First-principles data

compound & space group & case & method & remark & result \\
\hline
CsKTeSe & P3m1 & - & PET-OMat-S (machine-learned potential) & without LO-TO splitting & maximum zone-center phonon frequency (no LO-TO splitting) 214 1/cm \\
barium titanium selenide & P6_3/mmc & +2% uniaxial deformation along [0001] & PET-OMAD-S (machine-learned potential) & - & mean atomic volume 25.1 Å³/atom \\
Sr-Au-In compound Sr2AuIn & Amm2 & - & r2SCAN+SOC & - & formation enthalpy -0.63 eV per atom \\
C12Cl8N4O2 & C2/m & - & MGGAC & - & calculated band gap Eg 1.37 eV \\